| compound | case | method | remark | oxygen-17 quadrupolar coupling C_Q [MHz] |
|---|---|---|---|---|
| amorphous indium gallium zinc oxide with an atomic ratio of In:Ga:Zn = 1:3:2 | O atom (bonded to 1 Ga and 3 Zn; to 1 Ga and 2 Zn without the defect; 3.01 Å from the defect) at an O vacancy (charge +2; the missing O was bonded to 2 Ga and 1 Zn; nearest metals Ga at 1.9 Å, Zn at 2.1 Å, Ga at 2.6 Å, Ga at 3.2 Å and Zn at 3.3 Å) | LAK on r2SCAN geometries | such values missed their lab check; a learned potential made the glass | 3.62 |